1. Ni$_{2}$Mg$_{2}$Si in No. 71: r2SCAN density ρ 4.42 g/cc, E$_{coh}$ 3.85 eV atom⁻¹, total DOS at the Fermi energy 0.369 per eV per atom
2. Ba2Pt in Fm-3m: PBE density ρ 6.81 g/cc, ΔE vs. competing phases 4 meV/atom, E$_{coh}$ 3.71 eV atom⁻¹, total DOS at the Fermi energy 0.58 per eV per atom
3. CoPrSi$_{2}$ in No. 63: r2SCAN density ρ 6.11 g/cc, ΔE vs. competing phases 17 meV/atom, total DOS at the Fermi energy 0.49 per eV per atom
4. Y5Ni2Sb in I4/mcm: r2SCAN density ρ 5.81 g/cc, ΔE vs. competing phases 9 meV/atom, E$_{coh}$ 4.61 eV atom⁻¹, total DOS at the Fermi energy 0.81 per eV per atom
5. Rh2Ir2Be3 in I4/mmm: r2SCAN density ρ 13.10 g/cc, ΔE vs. competing phases 30 meV/atom, E$_{coh}$ 5.70 eV atom⁻¹, total DOS at the Fermi energy 0.68 per eV per atom
6. CaYSi2 in Pmn21: r2SCAN density ρ 3.41 g/cc, ΔE vs. competing phases 31 meV/atom, E$_{coh}$ 4.61 eV atom⁻¹, total DOS at the Fermi energy 0.44 per eV per atom
7. HgSb$_{2}$F$_{12}$ in No. 148: r2SCAN+rVV10 density ρ 5.33 g/cc, ΔE vs. competing phases 6 meV/atom, E$_{coh}$ 3.46 eV atom⁻¹
8. Rh$_{3}$AcB in No. 221: r2SCAN density ρ 11.25 g/cc, ΔE vs. competing phases -22 meV/atom, E$_{coh}$ 5.85 eV atom⁻¹, total DOS at the Fermi energy 0.53 per eV per atom
9. TiCaB$_{4}$ in No. 191: PBE density ρ 3.56 g/cc, ΔE vs. competing phases 99 meV/atom, E$_{coh}$ 5.96 eV atom⁻¹, total DOS at the Fermi energy 0.35 per eV per atom
10. Ag2U2O7 in Imma: r2SCAN density ρ 7.81 g/cc, ΔE vs. competing phases 14 meV/atom, E$_{coh}$ 5.70 eV atom⁻¹
11. SrHfO3 in Pnma: r2SCAN+rVV10 density ρ 7.71 g/cc, ΔE vs. competing phases -51 meV/atom, E$_{coh}$ 7.15 eV atom⁻¹; vs experimental value: density 7.6 g/cm³ (orthorhombic perovskite)
12. CaHPO$_{4}$ in No. 36: r2SCAN density ρ 2.78 g/cc, ΔE vs. competing phases 108 meV/atom, E$_{coh}$ 5.22 eV atom⁻¹; vs experimental value: CaHPO4 (monetite, triclinic, P-1): density 2.89 g/cm³ (single crystal, 298 K, calculated from X-ray cell)
13. LiCsO in No. 129: r2SCAN+rVV10 density ρ 4.93 g/cc, ΔE vs. competing phases 17 meV/atom, E$_{coh}$ 3.33 eV atom⁻¹
14. rutile TiO2 in P42/mnm: r2SCAN density ρ 4.25 g/cc, E$_{coh}$ 6.77 eV atom⁻¹; vs experimental value: density 4.26 g/cm³ (rutile, white pigment), cohesive energy 6.6 eV per atom (rutile)
15. KPb3F7 in R3m: r2SCAN density ρ 6.36 g/cc, ΔE vs. competing phases 35 meV/atom, E$_{coh}$ 3.99 eV atom⁻¹
16. Ta$_{2}$Se$_{2}$S in No. 160: r2SCAN+rVV10 density ρ 9.59 g/cc, ΔE vs. competing phases -77 meV/atom, E$_{coh}$ 6.10 eV atom⁻¹, total DOS at the Fermi energy 0.19 per eV per atom
17. tetragonal Cu2Si2Sm in I4/mmm: r2SCAN density ρ 6.91 g/cc, ΔE vs. competing phases -88 meV/atom, total DOS at the Fermi energy 0.24 per eV per atom
18. PbFCl-type SrIF: vdW-DF3-opt2 density ρ 4.95 g/cc, ΔE vs. competing phases -55 meV/atom
19. AcAuO$_{2}$ in No. 166: r2SCAN+rVV10 density ρ 9.06 g/cc, ΔE vs. competing phases 105 meV/atom, E$_{coh}$ 5.67 eV atom⁻¹
20. Th$_{2}$NiN$_{3}$ in No. 71: r2SCAN density ρ 10.98 g/cc, ΔE vs. competing phases -5 meV/atom, E$_{coh}$ 6.59 eV atom⁻¹, total DOS at the Fermi energy 0.23 per eV per atom
21. FeAsO$_{4}$ in No. 82: r2SCAN+U density ρ 3.03 g/cc, ΔE vs. competing phases 44 meV/atom; vs experimental value: FeAsO4 (monoclinic, P21/c): density 4.32 g/cm³ (single crystal, specific gravity)
22. tetragonal Nd2NiSb2 in P-4m2: r2SCAN density ρ 7.33 g/cc, ΔE vs. competing phases 19 meV/atom, total DOS at the Fermi energy 0.16 per eV per atom
23. AlZn in No. 129: r2SCAN density ρ 5.06 g/cc, ΔE vs. competing phases 23 meV/atom, E$_{coh}$ 2.51 eV atom⁻¹, total DOS at the Fermi energy 0.28 per eV per atom
24. B1 CeN, non-spin-polarized: PBE density ρ 7.95 g/cc, E$_{coh}$ 6.29 eV atom⁻¹, total DOS at the Fermi energy 1.43 per eV per atom; vs experimental value: CeN (Fm-3m): cohesive energy 293 kcal/mol, or 6.35 eV per atom (six-coordinate structure); CeN (cubic, Fm-3m): density 8.09 g/cm³ (theoretical)
25. orthorhombic antiperovskite Ca$_{3}$SiO in No. 62: r2SCAN+rVV10 density ρ 2.65 g/cc, ΔE vs. competing phases -30 meV/atom, E$_{coh}$ 4.54 eV atom⁻¹
26. CuKrAt in No. 129: r2SCAN+D4 density ρ 5.56 g/cc, ΔE vs. competing phases 38 meV/atom
27. Al$_{4}$Ga$_{2}$Pt$_{3}$ in No. 164: r2SCAN density ρ 8.92 g/cc, ΔE vs. competing phases 11 meV/atom, E$_{coh}$ 4.98 eV atom⁻¹, total DOS at the Fermi energy 0.36 per eV per atom
28. Nb$_{8}$P$_{8}$HS$_{8}$ in No. 65, non-spin-polarized: r2SCAN density ρ 5.13 g/cc, E$_{coh}$ 5.03 eV atom⁻¹, total DOS at the Fermi energy 0.616 per eV per atom
29. ZrAlTe in No. 63: PBE density ρ 5.09 g/cc, ΔE vs. competing phases 175 meV/atom, E$_{coh}$ 4.57 eV atom⁻¹, total DOS at the Fermi energy 0.53 per eV per atom
30. Ir5Ga4Bi in P4/mmm, no spin: r2SCAN density ρ 15.86 g/cc, E$_{coh}$ 5.16 eV atom⁻¹, total DOS at the Fermi energy 0.29 per eV per atom
31. Cu$_{2}$K$_{2}$Te$_{5}$ in No. 63: r2SCAN+rVV10 density ρ 5.37 g/cc, ΔE vs. competing phases 7 meV/atom, E$_{coh}$ 3.02 eV atom⁻¹, total DOS at the Fermi energy 0.07 per eV per atom
32. SnSe$_{2}$ in No. 165: r2SCAN+rVV10 density ρ 5.50 g/cc, ΔE vs. competing phases 16 meV/atom, E$_{coh}$ 3.36 eV atom⁻¹; vs experimental value: SnSe2 (P-3m1): cohesive energy 3.03 eV per atom (heats of formation); SnSe2 (trigonal, P-3m1): density 6.01 g/cm³